{"formula": "monoclinic HfO2", "sg": "P21/c", "case": "La on Hf's site next to W on Hf's site, charge +2, spin 1/2, about C1 symmetry, nucleus: Hf with 7 O at 2.01 to 2.56 Å, 2.56 Å from the atom with the most spin", "xc": "DFT-HSE06", "atomic spin population (Voronoi partitioning) [electrons]": -0.014, "s-projected spin magnetization within the atom's PAW sphere [electrons]": -0.001, "atomic p spin population ρ_p (PAW sphere) [electrons]": -0.001, "d contribution to the site's PAW-sphere spin magnetisation [electrons]": -0.013}